Computed values

PBEsol ΔSCF on HSE06 geometries gives an O atom (bonded to 1 Al at 1.75 Å and 2 Hf at 2.08 to 2.13 Å; 2.1 Å from the defect's centre; 0.6 Å into the amorphous Al2O3 from the interface) at an O vacancy (charge +2; 1.9 Å into the amorphous Al2O3 from the interface) in a stack of amorphous HfO2/amorphous Al2O3 heterostructure (remark: atoms' shifts narrowly missed their lab check; one small model of the interface; includes a wider rearrangement of the stack; the band offset between the layers probably has the wrong sign) a ΔEB(O 1s) referenced to the average line position inside the a-HfO2 layer without the defect of 0.69 eV, an O 1s initial-state shift with respect to the average binding energy in the interior of the amorphous HfO2 without the defect of 0.23 eV and a core-hole screening part of the oxygen 1s XPS peak shift from the mean position inside the defect-free amorphous HfO2 layer of 0.46 eV. LAK on r2SCAN geometries predicts that an O atom (bonded to 3 Ga and 1 Zn; to 3 Ga without the defect; 3.77 Å from the defect) at an O vacancy (charge +2; the missing O was bonded to 1 In, 2 Ga and 1 Zn; nearest metals Ga at 2.1 Å, In at 2.2 Å, Ga at 2.3 Å, Zn at 2.4 Å and Ga at 3.6 Å) in amorphous InGaZnO4 (cooled at 270 K/ps) (remark: such values missed their lab check; a learned potential made the glass) has a ¹⁷O quadrupole coupling constant (C_Q) of -3.95 MHz. ωB97M-V//ωB97X-D3(BJ) predicts that gaseous AlMe2(tBu) (name: (tert-butyl)dimethylaluminium) has an ionisation energy (vertical) of 8.53 eV and an adiabatic ionization potential of 7.64 eV. DFT-HSE06 gives the point defect C_O in monoclinic ZrO2 (space group P2_1/c) (global-minimum configuration found for each charge state) (remark: not checked against measurements) a change in defect formation energy at -1.5% volumetric strain under hydrostatic deformation, charge state -2, Fermi level at the VBM of 161 meV, a change in defect formation energy at +1.5% volumetric strain under hydrostatic deformation, charge state -2, Fermi level at the VBM of -116 meV, an E_form(ε_biax = -2%) − E_form(ε_biax = 0), (001) plane, q = -2, EF = EV of 441 meV, an E_form(ε_biax = +2%) − E_form(ε_biax = 0), (001) plane, q = -2, EF = EV of -301 meV, a strain-induced shift in formation energy for charge state q = -2 with EF at the valence band maximum, uniaxial stress along [100], ε = -1% of 124 meV and a strain-induced shift in formation energy for charge state q = -2 with EF at the valence band maximum, uniaxial stress along [100], ε = +1% of -116 meV. transition-state theory on r2SCAN+rVV10 gives the etch step (*Ge)(*Si)SiCl2 + HCl(g) → (*Si)SiCl3 + *GeH (HCl breaking the Si-Ge back bond; once the site has reacted with 1 Cl2) on Si0.5Ge0.5(100)-2×1 capped with one Cl per dimer atom (surface unit cell of 1.22 nm²) (remark: this method missed its lab check on barriers; a lower path may exist; includes the strain of a crowded layer; one random arrangement of the alloy) a log10 of the rate in s⁻¹ at which a free site reacts over the barrier with the gas at 1 Torr, 25 °C of -22.4, a log10 of the rate in s⁻¹ at which a free site reacts over the barrier with the gas at 1 Torr, 250 °C of -11.8, a log10 of the rate in s⁻¹ at which a free site reacts over the barrier with the gas at 1 Torr, 600 °C of -6.1, a log10 of the unimolecular rate constant in s⁻¹ at 25 °C, adsorbed state to transition state of -16.1 and a log10 of the unimolecular rate constant in s⁻¹ at 250 °C, adsorbed state to transition state of -4.5. r2SCAN+rVV10//rev-vdW-DF2 predicts that CH3CH(CH2)CH3/Al3Ti(110) adlayer system with Al termination (1.4 nm² surface supercell) (remark: not checked against measurements) has a mean energy of formation per adsorbate from CH4(g) and H2(g) at 0.7 per nm² of 2.63 eV, a mean energy of formation per adsorbate from CH4(g) and H2(g) at 2.9 per nm² of 2.51 eV, a mean energy of formation per adsorbate from CH4(g) and H2(g) at 3.6 per nm² of 2.52 eV, a mean energy of formation per adsorbate from CH4(g) and H2(g) at 4.3 per nm² of 2.51 eV, a mean energy of formation per adsorbate from CH4(g) and H2(g) at 5.0 per nm² of 2.77 eV and a mean energy of formation per adsorbate from CH4(g) and H2(g) at 5.7 per nm² of 3.08 eV. r2SCAN+rVV10 predicts that the reaction 1/2 I2(g) → I(surface) on initially unpassivated copper (110) surface with iodine adsorbed to an areal density of 8.4 atoms/nm² (surface unit cell of 0.72 nm²) (remark: this method missed its lab check; a rebuilt layer, which a real surface needn't reach) has an integral reaction energy at this coverage, averaged from zero coverage of -1.72 eV and an incremental reaction energy, averaged from 5.6 per nm² up to this coverage of -0.63 eV. scalar-relativistic CCSD(T) predicts that the Mo + Tc system (two neutral atoms in free space) (lowest-energy state found, with respect to the isolated atoms) (remark: not checked against measurements; less sure, as one determinant describes the pair poorly) has an interaction energy at a separation of 0.8 Å of 521.7 eV, an interaction energy at a separation of 1.6 Å of 1.960 eV and an interaction energy at a separation of 1.8 Å of -2.307 eV. r2SCAN-D4//PBE0-D3(BJ) gives the gas-phase reaction SiH3(NMe2) + HF → SiH3F + HNMe2 (remark: not checked against measurements; the barrier from the reactants' complex may be much higher) an apparent enthalpy barrier of the single step at 298 K, relative to infinitely separated reactants of -7.4 kJ/mol. LAK on r2SCAN geometries gives an In atom (bonded to 4 O; 3.34 Å from the defect) at an O vacancy holding one H (charge +1; as H on metal; the missing O was bonded to 3 In and 1 Zn; nearest metals In at 1.9 Å, In at 2.5 Å, Zn at 2.6 Å, In at 2.7 Å and In at 3.3 Å) in amorphous mixed oxide of indium, gallium and zinc in the atomic proportions 2:1:1 (remark: such values missed their lab check, which had only other elements; a learned potential made the glass; includes a lasting rearrangement of the glass; the sign means little, as η is near 1) a ¹¹⁵In NMR quadrupolar coupling parameter C_Q of -227 MHz. PBE0-D3(BJ) predicts that the gas-phase reaction AuMe(NMe3) → AuMe + NMe3 has a R(Au-N_LG) in the reactant, LG = leaving group of 2.182 Å, a total Wiberg-Mayer bond order to the leaving ligand of 0.23, a relaxed force constant of the cleaved bond, before cleavage of 128 N/m, a Bader charge of the leaving ligand in the reactant of 0.16 e and a bond snapping energy (electronic, unrelaxed fragments) of 139 kJ/mol. HSE06 on r2SCAN+rVV10 geometries predicts that an unsupported (-111) nanosheet comprising 2 cationic layers of m-HfO2 (P21/c) (in-plane lattice constants optimized, areas taken before relaxation, unpassivated) (remark: not checked against measurements; the k-mesh can miss a band edge) has an electron affinity from the bulk CBM, averaged over both surfaces of 2.29 eV. r2SCAN+rVV10 gives the reaction HCl(g) → Cl* + H* (dissociative adsorption) at the two atoms of one dimer (bare As and bare As) on clean GaAs(001)-(2×4)β2 (top-layer dimer, 2.55 nm² cell) (remark: not checked against measurements) a precursor-state adsorption energy before reaction (negative = bound) of -0.33 eV and a reaction energy ΔE, separated reactants → product of 0.54 eV. HSE06 on r2SCAN geometries gives an O atom (of a hydroxyl; neighbours Ga at 2.11 Å (which has 6 O), In at 2.18 Å (6 O), In at 2.51 Å (6 O); H at 1.008 Å; 1.01 Å from the defect) at interstitial H (charge +1; as a hydroxyl; nearest metals Ga at 2.5 Å, In at 2.5 Å, In at 2.6 Å, Ga at 2.7 Å and In at 2.8 Å) in amorphous mixed oxide of indium, gallium and zinc in the atomic proportions 4:2:3 (remark: such values missed their lab check; a learned potential made the glass) a ¹⁷O quadrupole coupling constant (C_Q) of -3.33 MHz and an electric-field-gradient (EFG) asymmetry η of 0.84. harmonic transition-state theory on RPBE//rev-vdW-DF2 predicts that the reaction SiO* → O* + Si* on Si-terminated Mo3Si(110) has a lg(k_fwd/s⁻¹) at 200 °C of 2.7, a lg(k_fwd/s⁻¹) at 300 °C of 4.4, a lg(k_fwd/s⁻¹) at 400 °C of 5.6, a log10(k_rev/s⁻¹) at 300 °C, per site at unit coverages of 6.8 and a base-10 logarithm of the reactive sticking coefficient at 300 °C of 0.0. r2SCAN+rVV10 predicts that RuO4 adsorbed on a full inhibitor layer of 1,3-dimethylimidazol-2-ylidene (bound by IMe + H* → C5H9N2*; 0.7 per nm²) on methylated a-SiO2 representing SiOCH, with surface densities of 2.8 nm⁻² for Si-CH3 and 1.4 nm⁻² for OH (1.45 nm² surface unit cell) (remark: one patch of a glass that a learned potential made; the slab may have a lower form) has a shortest adsorbate–surface Ru–O distance (Ru of the adsorbate, O of the surface) of 3.20 Å, a Δz of the precursor's Ru from the undisturbed layer's top heavy atom, positive above it of 0.6 Å and a net Bader charge of the adsorbed molecule of -0.06 e. one-shot HSE06 on r2SCAN+rVV10 orbitals and geometries gives a free-standing (101) film of 6 cation layers cut from polar orthorhombic (Pca21) Hf0.5Zr0.5O2 (polar axis c, Hf and Zr in alternate planes, 1×2 cell, with 1 × (O²⁻ added on the positive face and O²⁻ taken off on the negative face) per 74 Å² cell) (remark: not checked against measurements; the k-mesh can miss a band edge) an ionization potential E_vac − E_VBM at the positively polarized surface of 7.50 eV, an ionisation energy I of the surface with negative bound charge of 6.91 eV, an electron affinity E_vac − EC on the side with positive bound polarization charge of 2.40 eV, an E_vac − E_CBM at the negative polar face of 1.81 eV and a calculated E_gap (counting any surface states) of 5.10 eV. HSE06 on r2SCAN+rVV10 geometries gives w-GaN ((0001) thin film, -1% epitaxial strain, lowest unconstrained path found for ferroelectric switching of 48 f.u.) a calculated E_gap (at the transition state) of 3.27 eV. LAK on r2SCAN geometries predicts that a Ga atom (bonded to 4 O; to 5 O without the defect; 2.36 Å from the defect) at an O vacancy holding one H (charge +1; as H on metal; the missing O was bonded to 1 In and 3 Ga; nearest metals Ga at 2.0 Å, In at 2.3 Å, Ga at 2.4 Å, Ga at 2.9 Å and In at 3.6 Å) in amorphous indium gallium oxide with an atomic In:Ga ratio of 1:5 (remark: such values missed their lab check; a learned potential made the glass) has a ⁷¹Ga quadrupole coupling constant (C_Q) of 22.5 MHz. RPBE ΔSCF on r2SCAN+rVV10 geometries gives a Cl atom (bonded to Si, and to Ru of the surface) of intact adsorbed SiMe3Cl on (0001) face of ruthenium with 25% of its hcp hollows filled by oxygen in a 2×2 superstructure (areal coverage of 0.99 per square nanometer) (remark: its lab check passed, but had no case like this; at best metastable, as a reacted form is lower) a Cl 2p3/2 binding energy (referenced to the Fermi level, calibrated to one measured line) of 199.59 eV. ωB97X-D3(BJ) gives gaseous RuCp(allyl)(CO)⁺ (doublet, cation of: (allyl)(carbonyl)(cyclopentadienyl)ruthenium) a shortest centre–ligand Ru–C bond distance of 1.933 Å, a center-to-ligand d_max(Ru–C) of 2.263 Å, a C–Ru–Cg angle (Cg = Cp ring centroid) of 124 °, a C-Ru-allyl angle of 97 degrees and a Cp-Ru-allyl angle of 134 degrees. PBE0-D3(BJ) predicts that the gas-phase reaction Zr(GeH3)(NMe2)3 → Zr(NMe2)3 + GeH3 has a R(Zr-Ge_LG) in the reactant, LG = leaving group of 2.786 Å, a total Wiberg-Mayer bond order to the leaving ligand of 0.75, a relaxed force constant of the cleaved bond, before cleavage of 96 N/m, a Bader charge of the leaving ligand in the reactant of -0.57 e and a bond snapping energy (electronic, unrelaxed fragments) of 304 kJ/mol. HSE06-D3(BJ)//r2SCAN+rVV10 with a ωB97M-V cluster correction gives the etch step (*Ge)2SiF2 + F(g) → (*Ge)SiF3 + *Ge• (F• breaking the Si-Ge back bond, from the Si side; once the site has reacted with 1 F2; Ge in place of two of the site's Si neighbours) on Si(100)-(2×1) passivated with one F per dimer atom (two per dimer) (surface unit cell of 1.18 nm²) (remark: not checked against measurements; the path was followed in a higher electronic state) a ΔE_rxn (separated reactants → product) of -4.14 eV. LAK + Boltzmann transport with a constant mean free path gives PdCu4 (space group P4_2/m) (r2SCAN lattice parameters and atomic positions) (remark: not checked against measurements) an orbital MR (B ⊥ I, Bλ = 100 T nm, three-axis average) of 7.6 %, an orbital MR (B ⊥ I, Bλ = 1000 T nm, three-axis average) of 120 %, a longitudinal orbital magnetoresistance Δρ/ρ at Bℓ = 100 T nm, averaged over three axes of 4.2 % and a longitudinal orbital magnetoresistance Δρ/ρ at Bℓ = 1000 T nm, averaged over three axes of 50 %. rev-vdW-DF2 predicts that H2O(a) → OH(a) + H(a) on NiSi(111)-Ni/Si has a d(O–H) at the transition state for the bond being cleaved of 1.25 Å, a TS imaginary mode frequency with a frozen slab (absolute value) of 1305 cm⁻¹, a Bader charge on the adsorbate in the transition state (net) of -0.41 e and a ΔZPE‡ (forward) of -0.16 eV. DFT-HSE06 predicts that an O atom (bonded to 2 Ge at 1.78 to 1.80 Å with an angle of 136°; 0.2 Å into the amorphous Al2O3 from the interface) in a stack of Al2O3/Ge(001) stack (remark: one small model of the interface) has a ground-state intrinsic atomic orbital charge q_IAO of O of -0.80 e. rev-vdW-DF2//r2SCAN+rVV10 gives an inhibitor layer of butanoic acid (bound by nPrCOOH → C4H7O* + O* + ½ H2) on bare Mo(110) slab (1.54 nm² surface unit cell) (remark: r2SCAN+rVV10 missed its lab check on layers' densities and losses; the first product reacted further) a saturation uptake per unit area, until sites run out or further molecules gain over 1.9 eV less than the first of 3.9 molecules per nm². harmonic transition-state theory on RPBE//rev-vdW-DF2 predicts that the reaction NH* + O* → OH* + N* on Si-terminated CoSi2(111) precovered with 16.1 Si per nm² (1.12 nm² surface supercell) (remark: the surface itself rearranges) has a log10(k_rev/s⁻¹) at 300 °C, per site at unit coverages of 6.7. ωB97M-V/SMD//B3LYP-D4 gives the sixth transition state in the aqueous cleavage of the Si-N bond of Si(NH2)2F-NHSiH3 (a cluster model of silicon nitride) by H3PO4 (2 further explicit waters, etchant at 1 mol/L, associative path; at this point: Si-N breaks) a Wiberg bond index (WBI) for the Si-N bond to the departing group of 0.04, a charge of the central Si in Knizia's intrinsic atomic orbital scheme of 1.91 e and a partial charge on the leaving nitrogen from intrinsic atomic orbital analysis of -1.03 e. ωB97M-V/C-PCM//B3LYP-D4 with no outer waters and a literature proton hydration energy predicts that [Zr(OH)4(H2O)2](aq) + NCS⁻(aq) + H⁺(aq) ⇌ [Zr(NCS)(OH)3(H2O)2](aq) + H2O (ligand, in any protonation state: thiocyanate) (remark: not checked against measurements, and ωB97M-V/SMD's mean absolute error on binding constants is 8.1 log units) has a log Keq at 25 °C of 6.2. HSE06 on r2SCAN+rVV10 geometries predicts that a free-standing fluorite-type CeO2 (Fm-3m) nanosheet with (111) faces and 3 cation layers (clean surface) (remark: not checked against measurements; the k-mesh can miss a band edge) has an electron affinity from the bulk CBM, averaged over both surfaces of 3.81 eV. PBE0-D4//rev-vdW-DF2 predicts that solid Hf(C5H4tBu)2Cl2 (molecular crystal, space group P21, 2 formula units per primitive cell, hypothetical packing copied from the Ti analogue) (remark: the same calculation in rev-vdW-DF2 missed its lab check on differences between like compounds) has a magnitude of the static lattice energy (vibrations neglected) of 119.4 kJ/mol, an approximate solid-to-gas enthalpy change at 298 K (static energy change − 2RT) of 114.4 kJ/mol and a D4 London dispersion contribution to the sublimation energy (no vibrations) of 117.9 kJ/mol.